Task: estimate the DFT (PBEsol) result for the Al$_\text{Ni}^{×}$ defect in L21-Ni$_2$TiAl (supercell of 32 atoms).
Answer: mean outward shift of the defect site's first shell of neighbours 0.082 Å and largest shift of a host atom 0.084 Å

Q: What does DFT (PBEsol) give for the V$_\text{Ni}^{×}$ defect in hexagonal perovskite RbNiCl$_3$ (supercell of 30 atoms)?
A: The mean outward shift of the defect site's first shell of neighbours is 0.207 Å and the largest shift of a host atom is 0.280 Å.

Q: What does DFT (PBE) give for the V$_\text{Os}^{×}$ defect (6-fold site) in hexagonal ZrOs$_2$ (P6$_3$/mmc) (supercell of 36 atoms)?
A: The mean outward shift of the defect site's first shell of neighbours is -0.048 Å and the largest shift of a host atom is 0.049 Å.

Q: What does DFT (PBEsol) give for the Vac$_\text{Hg}^{×}$ defect (site 2 of 2) in orthorhombic Hg$_4$GaVO$_8$ (F222) (supercell of 28 atoms)?
A: The mean outward shift of the defect site's first shell of neighbours is 0.405 Å and the largest shift of a host atom is 0.465 Å.

Task: estimate the r2SCAN meta-GGA result for a neutral Si vacancy (site 2 of 2) in ZrSiC2 (P3m1) (32-atom cell).
Answer: mean outward shift of the defect site's first shell of neighbours 0.466 Å and largest shift of a host atom 0.562 Å

Task: estimate the DFT (PBEsol) result for the V$_\text{K}^{×}$ defect in tetragonal KMgP (P4/nmm) (supercell of 24 atoms).
Answer: mean outward shift of the defect site's first shell of neighbours -0.056 Å and largest shift of a host atom 0.164 Å

Task: estimate the DFT (PBE) result for the V$_\text{N}^{×}$ defect in hexagonal ZrN (P6$_3$/mmc) (supercell of 36 atoms).
Answer: mean outward shift of the defect site's first shell of neighbours 0.043 Å and largest shift of a host atom 0.086 Å

Q: What does DFT (PBE) give for the V$_\text{Si}^{×}$ defect (next to 3 Mo, 5 Si and 2 W) in orthorhombic W$_2$MoSi$_6$ (C222) (supercell of 36 atoms)?
A: The mean outward shift of the defect site's first shell of neighbours is -0.057 Å and the largest shift of a host atom is 0.182 Å.

Task: estimate the DFT (PBE) result for the V$_\text{Cd}^{×}$ defect (site 2 of 2) in monoclinic MgCdZnO$_3$ (Cm) (supercell of 36 atoms).
Answer: mean outward shift of the defect site's first shell of neighbours 0.071 Å and largest shift of a host atom 0.220 Å

Q: What does r2SCAN meta-GGA give for the V$_\text{Pb}^{×}$ defect in orthorhombic Ca$_2$PbO$_4$ (Pbam) (supercell of 28 atoms)?
A: The mean outward shift of the defect site's first shell of neighbours is 0.262 Å and the largest shift of a host atom is 0.333 Å.

Q: What does DFT (PBE) give for the V$_\text{Pd}^{×}$ defect in delafossite PdCrO$_2$ (supercell of 28 atoms) (remark: not the ground state)?
A: The mean outward shift of the defect site's first shell of neighbours is 0.088 Å and the largest shift of a host atom is 0.088 Å.

Q: What does DFT (PBEsol) give for the Li$_\text{S}^{×}$ defect in triclinic Li$_2$Sb$_2$Se$_3$S (P1) (supercell of 32 atoms)?
A: The mean outward shift of the defect site's first shell of neighbours is 0.181 Å and the largest shift of a host atom is 1.187 Å.